Simulation summary

MACE-MPA-0 (machine-learned potential) predicts that InPd4Y5 [P4/mmm] has a VRH shear modulus G of 29.59 GPa, a polycrystalline Young's modulus (Hill) of 78.23 GPa, a C11 of 113.4 GPa, a C12 of 50.68 GPa, a C13 of 56.33 GPa and a C33 of 104.8 GPa.
SOGGA predicts that Au substituting for Hg (site 1 of 2) in As4GeHg2Si [I-4] (1 out of 8) (remark: doubtful: it includes the strain energy of another functional's geometry) has an energy of substitution of 0.39 eV.